First-principles data

| Crystal | Space group | Case | Functional | Remark | Heat of formation [eV atom⁻¹] |
|---|---|---|---|---|---|
| TaSbO5 | Cc | - | MACE-MPA-0 (machine-learned potential) | - | -2.2 |
| K3TaNb2O9 | Amm2, no. 38 | - | r2SCAN meta-GGA | - | -2.9 |
| ordered WS0.5SeTe0.5 | Cm, no. 8 | 2D form, 1L | rev-vdW-DF2 | - | -0.4 |
| HfTiN | Cmmm, no. 65 | - | DFT-LDA | doubtful: it includes the strain energy of another functional's geometry | -1.7 |
| ScVAs2Br2 | Pm, no. 6 | - | MACE-MPA-0+D3(BJ) (machine-learned potential) | - | -0.8 |
| AuCuSn2 | P3m1 | - | r²SCAN+D3(BJ) | doubtful: it includes the strain energy of another functional's geometry | -0.1 |
| ordered Cd0.25Zn0.75O | Cm, no. 8 | - | LAK | doubtful: it includes the strain energy of another functional's geometry | -1.7 |
| CoNiB2 | Amm2, no. 38 | - | DFT-LDA | doubtful: it includes the strain energy of another functional's geometry | -0.3 |